Simulation summary

ordered Cd₀.₅Hg₀.₅S₀.₇₅Te₀.₂₅ [Pm], neutral Hg-on-Te antisite (HgTe), 32-atom cell, from the pure elements; DFT-LDA; formation energy 1.56 eV